| formula | space group | method | remark | reciprocal of the direction-averaged inverse hole effective mass [m_0] |
|---|---|---|---|---|
| ScGaO₃ | #155 | DFT (LDA) | doubtful | 1.396 |
| Sc₂GeSiO₇ | #8 | DFT-PBEsol | doubtful | 2.772 |